indium gallium selenide InGaSe2, free-standing 2D crystal by PBE -> lattice constant a 3.938 Å, lattice constant b 6.851 Å, mean distance to the nearest neighbour 2.532 Å, height between the outermost atoms 5.156 Å